Relaxed structures from a DFT study of these cases:
- HfCl4 adsorbed on a full inhibitor layer of aniline (bound by aniline + OH* → C6H6N* + H2O; 4.6 per nm²) on hydroxylated monoclinic HfO2(-111), with 2.3 terminal OH and 2.3 bridging OH per nm²
- the reaction [C6H6N]* + HfCl4 → Cl* + [C6H6N]HfCl3 at a full inhibitor layer of aniline (bound by aniline + OH* → C6H6N* + H2O; 4.6 per nm²) on hydroxylated monoclinic HfO2(-111), with 2.3 terminal OH and 2.3 bridging OH per nm²
- HfCl4 adsorbed on a full inhibitor layer of aniline (bound by aniline + OH* → C6H6N* + H2O; 4.6 per nm²), less one molecule per cell, on hydroxylated monoclinic HfO2(-111), with 2.3 terminal OH and 2.3 bridging OH per nm²
- the reaction [C6H6N]* + HfCl4 → Cl* + [C6H6N]HfCl3 at a full inhibitor layer of aniline (bound by aniline + OH* → C6H6N* + H2O; 4.6 per nm²), less one molecule per cell, on hydroxylated monoclinic HfO2(-111), with 2.3 terminal OH and 2.3 bridging OH per nm²
- the reaction O-H* + HfCl4 → O-HfCl3* + HCl at a full inhibitor layer of aniline (bound by aniline + OH* → C6H6N* + H2O; 4.6 per nm²), less one molecule per cell, on hydroxylated monoclinic HfO2(-111), with 2.3 terminal OH and 2.3 bridging OH per nm²

They can include metastable forms and reference structures, such as a clean host or a free molecule. Learned potentials proposed many of the starting structures, and made any amorphous part.

A slab (C24ClH31Hf36N4O73), relaxed in r2SCAN+rVV10 with the first 45 atoms held:
169
Lattice="11.8704 0 0 -4.9449 11.0328 0 0 0 30" pbc="T T F"
H 5.751 0.775 6.004
H 0.148 4.439 6
H 6.411 8.122 6.001
O 6.536 0.742 6.556
O 0.933 4.409 6.553
O 7.196 8.091 6.554
H 7.313 2.317 6.789
H 1.708 5.995 6.787
H -3.897 9.674 6.787
O 7.827 3.063 7.194
O 2.221 6.74 7.193
O -3.384 10.418 7.194
O 10.59 0.437 7.717
O 4.985 4.115 7.717
O -0.62 7.793 7.717
O 4.18 0.523 7.891
O -1.425 4.201 7.891
O 4.84 7.878 7.891
O 1.743 1.992 8.309
Hf 9.5 2.307 8.263
O 8.008 5.67 8.308
Hf 3.895 5.984 8.263
O 2.403 9.348 8.307
Hf -1.71 9.662 8.263
Hf 6.26 0.164 8.485
O 8.253 0.694 8.528
Hf 3.756 2.563 8.468
Hf 0.655 3.841 8.484
O 2.648 4.372 8.528
Hf -1.849 6.241 8.467
Hf 6.92 7.519 8.484
O -2.957 8.05 8.527
Hf 4.416 9.918 8.467
Hf 0.508 0.409 8.787
Hf 6.774 4.087 8.787
Hf 1.168 7.764 8.787
O 5.817 2.115 9.188
O 0.213 5.793 9.187
O 6.478 9.47 9.187
O -0.555 2.245 9.378
O 5.71 5.923 9.378
O 0.105 9.6 9.378
O 8.502 3.201 9.729
O 2.897 6.879 9.728
O -2.708 10.556 9.728
O 3.721 2.774 10.427
O -1.902 6.459 10.437
O 4.362 10.151 10.434
O 6.626 0.158 10.788
O 1.009 3.855 10.792
O 7.28 7.496 10.795
O 6.468 3.979 10.945
O 0.865 7.654 10.943
O 0.192 0.304 10.95
Hf 5.517 1.97 11.294
Hf -0.133 5.656 11.278
Hf 6.149 9.351 11.296
O 4.224 0.411 11.563
Hf -0.275 2.303 11.604
O -1.397 4.093 11.567
Hf 6.001 5.958 11.559
O 4.885 7.766 11.556
Hf 0.39 9.647 11.551
O 9.641 1.681 11.745
O 4.018 5.362 11.704
Hf 2.927 7.208 11.721
O -1.569 9.021 11.717
Hf -2.697 10.851 11.737
Hf 8.514 3.492 11.776
Hf 2.776 3.773 11.943
Hf 8.363 0.125 12.017
Hf -2.856 7.465 12.004
O 1.778 1.805 12.288
O 2.426 9.17 12.325
O 8.023 5.468 12.363
O 7.24 1.958 12.516
O 1.626 5.642 12.519
O -3.968 9.303 12.478
O 4.552 2.951 12.857
O -1.065 6.596 12.879
O 5.153 10.268 12.871
O -0.219 2.708 13.618
O 5.982 6.271 13.602
O 0.437 10.005 13.581
O 3.233 7.244 13.846
O -2.353 10.909 13.872
O 8.82 3.556 13.99
O 2.445 3.673 14.024
O -3.216 7.349 14.089
O 3.065 11.027 14.129
Hf 1.488 1.692 14.425
Hf 7.745 5.366 14.516
Hf 2.159 9.058 14.462
Hf 1.995 5.643 14.57
O 0.228 0.107 14.678
Hf -3.585 9.343 14.738
Hf 4.483 3.222 14.813
Hf -1.091 6.904 14.829
Hf 5.156 10.579 14.85
O 5.648 1.389 14.885
Hf 7.616 1.973 14.872
O 0.937 7.47 14.854
O 6.312 8.738 14.893
O 6.455 3.822 14.952
O 0.12 5.118 15.108
Hf 4.992 7.197 15.062
Hf -0.601 10.842 15.059
O -1.527 8.903 15.245
O 9.7 1.536 15.322
Hf -1.252 3.504 15.277
O 3.866 5.284 15.435
O 3.268 1.674 15.513
O -2.332 5.408 15.53
O 3.909 8.997 15.548
O 0.562 2.569 16.032
N 6.624 6.394 16.312
N 0.997 9.942 16.337
H 7.216 7.213 16.477
H 1.609 10.715 16.62
H 11.408 0.357 16.84
N -3.579 9.436 16.856
N 7.555 1.816 16.974
H 0.636 2.507 16.988
H 4.851 1.894 17.051
H -0.941 8.236 17.198
H 8.52 1.883 17.288
H -2.795 8.97 17.298
C 1.067 8.967 17.379
C 6.496 5.76 17.597
C 6.294 10.616 17.585
H 4.349 5.901 17.679
C 0.017 8.086 17.678
Cl -1.499 3.476 17.771
H 8.609 5.477 17.826
C 7.272 9.622 17.775
H 3.071 9.508 17.918
C 5.333 1.758 18.006
C 6.735 1.741 18.089
C 2.249 8.83 18.111
C 5.251 5.612 18.205
H 9.48 0.524 18.326
C 7.639 5.386 18.3
C 5.253 10.768 18.493
C 0.173 7.066 18.609
H -0.652 6.388 18.799
C 7.171 8.822 18.926
H 3.45 1.566 18.996
C 4.529 1.559 19.119
C 2.401 7.819 19.052
H 7.917 8.055 19.102
C 1.375 6.913 19.291
C 7.283 1.588 19.38
H 8.357 1.649 19.507
C 5.155 5.118 19.5
C 7.54 4.898 19.595
H 3.341 7.738 19.585
C 5.146 9.95 19.607
C 6.126 8.983 19.821
H 4.178 5.011 19.958
H 1.499 6.115 20.012
H 8.442 4.603 20.118
C 6.298 4.769 20.206
H 4.323 10.074 20.3
C 5.091 1.349 20.371
C 6.478 1.382 20.487
H 6.074 8.336 20.69
H 4.466 1.176 21.238
H 6.22 4.378 21.212
H 6.942 1.253 21.459
